First-principles data

Σ5 (310)[001] symmetric tilt coincidence-site-lattice boundary in CsCl-type RhAl with Sn occupying the Al site, one solute per 0.84 nm² of boundary area by RPBE (remark: not checked against measurements) => segregation energy from a substitutional site in bulk RhAl (negative if bound) (most stable site) -1.45 eV